Simulation summary

We ran GW (G₀W₀@HSE06) on Sr4CaTe5 in R-3m and found that its computed band gap is 2.77 eV.

When AgCu$_3$Al$_6$ in P3m1 is calculated with mBEEF, the density of states within about 0.2 eV of the Fermi level is 0.244 states/eV per atom.